[PBEsol+DMFT] LaCuO3 [R-3c], +2% uniaxial strain along [11-20]: long-time d-shell moment in the paramagnet (maximum over sites) = 0.109 Bohr magnetons, largest instantaneous d-shell magnetic moment = 0.939 Bohr magnetons, quasiparticle mass renormalisation = 1.318
[sX-LDA] AlAsIn2N2 [P3m1]: calculated Eg = 0.00 eV